Neutral Pt on the Pd site (5-fold site) in Al4Pd3PtCa2 in P-4m2 (30-atom cell) was studied in r²SCAN, where its average outward displacement of the defect's nearest neighbors equals -0.012 Å and its max. displacement of host atoms equals 0.025 Å.